Q: What does HSE give for MgPb3Sn2Te6 in C2/m (at 4 GPa)?
A: The unit cell dimension a is 19.17 Å, the lattice parameter b is 4.387 Å, the length of lattice vector c is 8.806 Å, the mass density is 7.616 g cm⁻³, the average nearest-neighbor distance ⟨d_NN⟩ is 3.041 Å and the smallest first-neighbour distance of magnesium is 2.936 Å.

Task: estimate the r²SCAN result for CoB in Pnma (-3% isotropic strain within the (010) plane).
Answer: electronic density of states near the Fermi level (within about 0.2 eV) 0.145 states/eV per atom, ΔE vs. the undeformed cell 24.25 meV per atom and average of the two in-plane principal stresses (tension taken as positive) -18.01 GPa

Task: estimate the HSE result for V8Au in I4/mmm (+2% biaxial (001) strain at constant perpendicular cell length).
Answer: electronic density of states near the Fermi level (within about 0.2 eV) 0.710 states/eV per atom, ΔE vs. the undeformed cell 14.73 meV per atom and average of the two in-plane principal stresses (tension taken as positive) 8.303 GPa

Q: What does r²SCAN give for BeAg2PbS4 in I-4?
A: The mass density is 5.303 g cm⁻³, the average nearest-neighbor distance ⟨d_NN⟩ is 2.277 Å, the unit cell dimension a is 5.753 Å, the length of lattice vector c is 10.60 Å and the average of the 4 shortest interatomic distances from the Pb site is 2.546 Å.

Q: What does PBEsol+DMFT give for FeRh2In in P4/mmm (12 GPa)?
A: The largest long-lived d-shell local moment in the paramagnetic state is 2.953 μ_B and the instantaneous d-shell moment (maximum over sites) is 3.088 μ_B.

Q: What does GGA-PBEsol give for Y2PdSn3 in Cm?
A: The lowest optical phonon frequency at Γ (imaginary shown as negative) is 55.55 cm⁻¹, the electron-phonon coupling parameter is 0.646 and the mean free path l_e of conduction electrons at 300 K is 2.856 nm.

Task: estimate the r2SCAN-L result for SrCa2PbSe4 in P2/m.
Answer: formation energy per atom -1.8 eV/atom

Task: estimate the r2SCAN+D3(BJ) result for SrBi2O4 in C2/m (-1% uniaxial strain along [001]) (remark: without LO-TO splitting).
Answer: highest Γ-point phonon frequency 679 cm⁻¹

Q: What does HSE give for LaPd5Al2 in I4/mmm?
A: The lowest optical phonon frequency at Γ (imaginary shown as negative) is 78.38 cm⁻¹.

Q: What does optB88-vdW give for Ti6Al3CN2 in C2/m (at the lattice parameters of Hf6Al3CN2)?
A: The calculated bandgap is 0.0 eV.

Task: estimate the r2SCAN+rVV10 result for LaHCl2 in R3m.
Answer: calculated bandgap 4.7 eV

Q: What does rVV10 give for Ga2SeS in P3m1 (+1.5% strain along [1-100], no Poisson relaxation)?
A: The calculated direct gap E_g,dir is 0.552 eV.

Q: What does PET-MAD-S 1.6 (machine-learned potential) give for TaNbPd in P4/nmm?
A: The mean atomic volume is 17 Å^3/atom.

Task: estimate the SevenNet-l3i5 (machine-learned potential) result for SrTi2Ir3 in P4/mmm (at the lattice parameters of LaTi2Ir3).
Answer: lowest optical phonon frequency at Γ (imaginary shown as negative) 45.09 cm⁻¹

Q: What does PET-OMAD-S (machine-learned potential) give for YHf2B6 in P6/mmm?
A: The Voigt–Reuss–Hill shear modulus is 192.5 GPa, the E_VRH is 440.7 GPa, the stiffness matrix element C11 is 490.3 GPa, the stiffness matrix element C12 is 51.30 GPa, the stiffness matrix element C13 is 104.7 GPa and the stiffness matrix element C33 is 365.7 GPa.

Q: What does LDA give for In3P2As in Imm2?
A: The v_t (polycrystal) is 2.493 km/s and the Debye temperature (elastic) is 281.6 K.

Task: estimate the HSE12s result for scheelite LuVO4 (10 GPa).
Answer: calculated direct gap E_g,dir 4.790 eV
Experimentally, LuVO4 (I41/amd) at ambient pressure has a band gap of 3.8 eV (single crystal).

Task: estimate the HSE result for Rh2CuGe in P4/mmm.
Answer: calculated bandgap 0.0 eV

Task: estimate the vdW-DF2 result for SnPtO4 in I4_1md.
Answer: calculated bandgap 0.9 eV

Task: estimate the GGA-PBEsol result for Rb2PoCl6 in I4/m.
Answer: formation energy per atom -1.4 eV/atom

Task: estimate the MS2 result for ScNiGa5 in P4/mmm.
Answer: formation energy per atom -0.5 eV/atom

Q: What does GGA-PBEsol give for Lu2AsTe in R3m?
A: The (ρλ)_avg over directions is 22.64 10⁻¹⁶ Ω m², the product of resistivity and electron mean free path in the ab plane is 16.86 10⁻¹⁶ Ω m², the ρλ along the c-axis is 71.99 10⁻¹⁶ Ω m², the ν_H is 0.238, the polycrystalline P-wave velocity is 3.914 km/s and the v_t (polycrystal) is 2.295 km/s.

Task: estimate the BEEF-vdW result for AgAl4 in R-3m.
Answer: electronic density of states near the Fermi level (within about 0.2 eV) 0.310 states/eV per atom, ħω_p (directional average) 8.680 eV, unscreened plasma energy in the basal plane 8.757 eV, ω_p ∥ c 8.523 eV, (ρλ)_avg over directions 8.457 10⁻¹⁶ Ω m² and product of resistivity and electron mean free path in the ab plane 8.455 10⁻¹⁶ Ω m²

Q: What does PBEsol+D3(BJ) give for KGaGeSe3S in P1?
A: The calculated bandgap is 2.0 eV.

Q: What does r2SCAN+rVV10 give for KLi6AsO6 in R-3m?
A: The electron effective mass m* is 0.51 mₑ.

Task: estimate the GGA-PBEsol result for MoCo3 in Pm-3m.
Answer: lowest optical phonon frequency at Γ (imaginary shown as negative) 174.6 cm⁻¹

Q: What does PET-OMat-S (machine-learned potential) give for L21 TaNi2Ga?
A: The lowest optical phonon frequency at Γ (imaginary shown as negative) is 134.2 cm⁻¹.

Q: What does PET-OMAD-S+D3(BJ) (machine-learned potential) give for Ga5Al2SbAs6 in R3m?
A: The lowest optical phonon frequency at Γ (imaginary shown as negative) is 30.39 cm⁻¹.

Task: estimate the GGA-PBEsol result for Li4CaBi2 in R-3m.
Answer: lowest optical phonon frequency at Γ (imaginary shown as negative) 50.05 cm⁻¹

Task: estimate the HSE result for Cs5CuO2Te in P4/mmm (0.5 GPa).
Answer: calculated direct gap E_g,dir 1.960 eV

Task: estimate the r²SCAN result for Sc5AlN6 in Cmmm.
Answer: harmonic average of the effective mass of holes over crystal directions 0.348 mₑ

Q: What does r²SCAN give for RbTlHgS2 in P2/c (remark: doubtful)?
A: The harmonic average of the effective mass of holes over crystal directions is 0.885 mₑ.